DFT results

When a surface O atom (bonded to H and Si, and to Al of the adsorbate; 0.1 Å above the adsorbate-free surface's top heavy atom) beside intact adsorbed Al(NMe2)3 on α-cristobalite SiO2(101) with 4.9 single silanols per nm² (coverage 0.61 per nm²) is calculated with r²SCAN+rVV10 (remark: at best metastable, as a reacted form is lower), the d_O-H is 0.97 Å, the d_O-Si is 1.68 Å and the O–Al(ads) bond length is 1.93 Å.

We ran r²SCAN-D4//ωB97X-D3(BJ) on the prereaction complex for the ligand exchange MoBr<sub>4</sub>(g) + Al(CH<sub>3</sub>)<sub>2</sub>Cl(g) → MoBr<sub>3</sub>Cl(g) + Al(CH<sub>3</sub>)<sub>2</sub>Br(g) (spin multiplicity 3) (remark: not checked against measurements) and found that its enthalpy minus the summed enthalpies of the isolated reactants, all at 298 K is -26.6 kJ/mol.